We ran ωB97M-V/SMD//B3LYP-D4 on Si–O bond cleavage in SiH3–OSiH3 (hydrogen silsesquioxane cluster model) by F⁻ in aqueous solution (3 further explicit waters, etchant at 1 mol/L, associative path) (remark: this method missed its lab check; rough, as its top isn't a saddle) and found that its Gibbs energy barrier at 25 °C (largest rise from the reactants or any minimum reached first) is 68.2 kJ/mol, its log10 of the Eyring rate per bond in s⁻¹ (25 °C, 1 mol/L of etchant) is 0.8 and its log10 of the second-order Eyring rate constant per bond in L mol⁻¹ s⁻¹ (25 °C, dilute limit) is 0.8.
We ran ωB97M-V/C-PCM//B3LYP-D4 on the aqueous cleavage of the Ge-N bond of Ge(OH)3-NHGe(OH)3 (a cluster model of the oxidised surface of a nitride of Ge) by HF2⁻ (3 further explicit waters, etchant at 1 mol/L, an alternative to the lowest path found, associative path) (remark: this method missed its lab check) and found that its Gibbs energy barrier at 25 °C (largest rise from the reactants or any minimum reached first) is 34.2 kJ/mol.
We ran r2SCAN-D4/SMD//B3LYP-D4 on low-k OSG Si-C scission by OH⁻(aq) with N(CH3)4⁺(aq) (cluster model Si(OH)3-CH3) (3 further explicit waters, etchant at 1 mol/L, its parts already together, associative path) (remark: this method missed its lab check; B3LYP-D4 and ωB97M-V disagree, so the saddle may be misplaced) and found that its Gibbs energy barrier at 25 °C (largest rise from the reactants or any minimum reached first) is 131.4 kJ/mol and its log10 of the Eyring rate per bond in s⁻¹ (25 °C, 1 mol/L of preassociated etchant) is -10.2.
When In–N bond cleavage in In(OH)F(H2O)-NHIn(OH)2(H2O) (a cluster model of InN) by HF together with H3O⁺ in aqueous solution (3 further explicit waters, etchant at 1 mol/L, its parts already together, a path on which the metal first binds the new group) is calculated with LC-ωPBE-D3(BJ)/SMD//B3LYP-D4 (remark: this method missed its lab check; the metal has fewer neighbors than in many solids, so may react far more easily than its film; the metal may hold too few waters; ωB97M-V's barriers on metals are below measured ones; forms with a further bridge, which can be much lower, were left out), the Gibbs energy barrier at 25 °C (largest rise from the reactants or any minimum reached first) is 82.9 kJ/mol and the log10 of the Eyring rate per bond in s⁻¹ (25 °C, 1 mol/L of preassociated etchant) is -1.7.
When the aqueous oxidation of the Si-Si bond of SiH2(OH)-Si(GeH3)3 (a cluster model of SiGe) by HO2⁻ (3 further explicit waters, etchant at 1 mol/L, multistep oxidation) is calculated with ωB97M-V/C-PCM//B3LYP-D4 (remark: this method missed its lab check), the Gibbs energy barrier at 25 °C (largest rise from the reactants or any minimum reached first) is 25.3 kJ/mol and the log10 of the Eyring rate per bond in s⁻¹ (25 °C, 1 mol/L of etchant) is 8.4.
We ran PBE0-D3(BJ)/SMD//B3LYP-D4 on the aqueous cleavage of the Si-O bond of Si(OSi(OH)3)(OH)2-OSi(OH)3 (a cluster model of SiO2) by HF2⁻ (3 further explicit waters, etchant at 1 mol/L, associative path) (remark: this method missed its lab check) and found that its Gibbs energy barrier at 25 °C (largest rise from the reactants or any minimum reached first) is 49.1 kJ/mol and its log10 of the Eyring rate per bond in s⁻¹ (25 °C, 1 mol/L of etchant) is 4.2.
When silicon–hydrogen bond hydrolysis in SiHF2-H by liquid water (3 further explicit waters, in pure water, associative path) is calculated with ωB97M-V/C-PCM//B3LYP-D4 (remark: this method missed its lab check), the Gibbs energy barrier at 25 °C (largest rise from the reactants or any minimum reached first) is 75.6 kJ/mol and the log10 of the Eyring rate per bond in s⁻¹ (25 °C, in pure water) is -0.5.
When the aqueous SiH(SiH3)2-SiH3 + H2O reaction assisted by H3PO4 (Si–Si cleavage in a cluster model of silicon) (3 further explicit waters, etchant at 1 mol/L, associative path) is calculated with LC-ωPBE-D3(BJ)/SMD//B3LYP-D4 (remark: this method missed its lab check), the Gibbs energy barrier at 25 °C (largest rise from the reactants or any minimum reached first) is 171.1 kJ/mol and the log10 of the Eyring rate per bond in s⁻¹ (25 °C, 1 mol/L of etchant) is -17.2.